HISS run on α-quartz SiO2 (P3_221), carbon–phosphorus defect pair (C_O–P_Si), spin state with total moment 1 μB for defect charge +2 and 2 μB for defect charge +1, metastable form of the defect at charge +1 (remark: one charge is never the lowest (negative U); it has rearranged away from the named sites; a lower electronic state was found; the pair isn't bound at some charges; one vibration describes it poorly; such values missed their lab check) finished: dimensionless Huang–Rhys coupling constant S for the defect relaxing in charge state +2 from its charge +1 geometry = 79, ħω_eff, charge state q = +2, along the +2/+1 configuration coordinate = 24 meV, dimensionless Huang–Rhys coupling constant S for the defect relaxing in charge state +1 from its charge +2 geometry = 190, ħω_eff, charge state q = +1, along the +2/+1 configuration coordinate = 16 meV, emission bandwidth at 0 K for hole capture by a center of charge +1 = 0.52 eV
HSE06 run on AlN, beryllium–scandium defect pair (Be_Al–Sc_Al), charge 0, spin 1/2, about C1 symmetry, nucleus: N with 4 Al at 1.89 to 1.90 Å, 2.88 Å from the atom with the most spin finished: principal component of A(¹⁴N) with the smallest absolute value = 1.25 MHz, ¹⁴N HFC principal value Aii (second largest in magnitude) = 1.29 MHz, ¹⁴N HFC tensor principal value of greatest magnitude = 8.85 MHz, part of the ¹⁴N hyperfine constant a_iso due to core-electron spin polarization = -2.36 MHz
LAK on r2SCAN geometries run on amorphous In-Zn oxide (In:Zn = 1:5), Zn atom (bonded to 4 O; 3.67 Å from the defect) at an O vacancy (charge +2; the missing O was bonded to 4 Zn; nearest metals Zn at 1.9 Å, Zn at 2.2 Å, Zn at 2.5 Å, Zn at 2.5 Å and Zn at 3.3 Å) (remark: such values missed their lab check; a learned potential made the glass; the sign means little, as η is near 1) finished: ⁶⁷Zn NQCC (C_Q) = 17.8 MHz
r2SCAN molecular dynamics run on Si0.5Ge0.5(100)-(2×1), with one Cl on each dimer atom, one impact of a neutral 50 eV Ar atom, incident at 75° from the normal, on a line that passes 1.85 Å from Cl 1.9 Å above the top and 1.08 Å from Cl 2.0 Å above the top, slab at 0 K, at the moment of the greatest force on the projectile (remark: one trajectory, not a mean) finished: force acting on the projectile = 16.5 eV/Å, projectile–nearest Cl distance = 1.87 Å, vertical distance of the projectile below the host's top atom (negative above it) = -2.86 Å, projectile kinetic energy = 40.54 eV
r2SCAN on r2SCAN+rVV10 geometries run on pristine (-111) facet of m-HfO2, surface Hf atom (bonded to 6 O, and to I of the adsorbate; 1.3 Å below the adsorbate-free surface's top heavy atom; one of 4 alike) beside reacted SiI4 (split into I3Si (on Hf and O) and I (on Hf)), 0.76 nm⁻² coverage (remark: other products may be lower) finished: ground-state Bader charge of Hf = 2.58 e, Q_Bader of Hf (final state, incl. core-hole charge) = 2.65 e, initial-state ΔBE(Hf 4f7/2) range across like atoms (max − min) = 0.55 eV
PBE0-D3(BJ)//ωB97X-D3(BJ) run on gaseous Mo(N(CH3)2)3(CH3) (remark: a ground state's spin is unsure) finished: ΔEST (triplet minus singlet) = -3.3 kJ mol⁻¹
ωB97X-D3(BJ) run on gaseous Ti(MeCp)H3, name: trihydrido(methylcyclopentadienyl)titanium finished: ZPVE = 3.581 eV
transition-state theory on HSE06-D3(BJ)//r2SCAN+rVV10 run on hydrogen-terminated germanium (110) with one Ge-H bond per top-layer atom, etch step (*Ge)(*GeH)GeF2 + HF(g) + HF(g) → (*Ge)GeF3 + *GeH2 + HF(g) (HF breaking the Ge-Ge chain bond, with a second HF as the proton's relay; once the site has reacted with 1 HF), simulation box with 1.36 nm² in-plane area (remark: r2SCAN+rVV10 missed its lab check on barriers) finished: log10(k/s⁻¹) for barrier crossing from the adsorbed state at 25 °C = -21.1, log10(k/s⁻¹) for barrier crossing from the adsorbed state at 250 °C = -7.0, log10(k/s⁻¹) for barrier crossing from the adsorbed state at 600 °C = 0.5
r2SCAN run on O vacancy with 2 Al substituting for 2 neighboring Hf near the a-HfO2/a-SiO2 interface, d_int = 1.2 Å (in a-HfO2, from interface #1) (remark: one site in one model; one charge is only metastable; the glass itself may hold the carrier; a nearby site is lower; a lower state of another sort isn't counted; includes a wider rearrangement of the stack; involves a charge at which the stack's own anions bond to each other; the same calculation in HSE06 missed its lab check) finished: E(+2/0) − EV, with EV of amorphous HfO2 = -0.45 eV
G0W0@ωB97X-D3(BJ)//ωB97X-D3(BJ) run on gaseous SnClI, name: chloroiodotin (remark: not checked against measurements) finished: IE of occupied level 2, numbered from the top with degenerate levels merged = 9.9 eV, IE of occupied level 3, numbered from the top with degenerate levels merged = 10.1 eV, IE of occupied level 4, numbered from the top with degenerate levels merged = 11.8 eV, IE of occupied level 5, numbered from the top with degenerate levels merged = 12.2 eV, IE of occupied level 6, numbered from the top with degenerate levels merged = 15.6 eV, IE of occupied level 7, numbered from the top with degenerate levels merged = 21.0 eV
r2SCAN+rVV10 run on otherwise H-terminated 4H-SiC(11-20), reaction SiCl2(g) + CH3* → CH2(SiHCl2)* (insertion in a surface bond) at a surface Si atom, hydrogen attached to an adjacent carbon atom, in-plane cell area 1.07 nm² finished: ZPE correction to the activation energy relative to the adsorbed state = -0.11 eV, vibrational zero-point contribution to the saddle-point energy relative to the reactants at infinite separation = -0.08 eV, zero-point energy correction to the adsorption energy before reaction = 0.03 eV, ZPE correction to the reaction energy, separated reactants to product = 0.01 eV
rev-vdW-DF2 run on TiF4* + SiCl3* → TiF3* + SiCl3F* on Si/Ti-terminated C54-phase TiSi2(131), indexed in the a < b < c setting (remark: this method missed its lab check; further bonds break past the saddle) finished: activation energy Ea (reference: reactants adsorbed separately) = 1.38 eV